Computed values

compound & case & method & remark & result \\
\hline
decomposition of surface-bound CH3CH2I to surface-bound C2H5 and I on Mo(110) with 2.7 coadsorbed CH2CHCH2 per nm² & 1.12 nm² cell & RPBE//rev-vdW-DF2 & - & Ea from the adsorbed reactant 0.37 eV; transition-state energy relative to the separately adsorbed products 1.88 eV; difference in gas-referenced transition-state energy between the covered and clean surfaces (covered − clean) 0.47 eV \\
reaction Ti(CH3)2Cp2* → Ti(cyclo[CCHCHCHCH])(CH3)2(Cp)* + H* on Si-terminated C54-TiSi2(111) precovered with 5.5 I per nm² & 1.82 nm² cell & rev-vdW-DF2 & this method missed its lab check on clean surfaces' barriers; the surface itself rearranges; the layer rearranges into a higher form than its reference, and a lower one may exist & Ea from the adsorbed reactant 1.38 eV; ETS − E(gas-phase reactant) 0.82 eV \\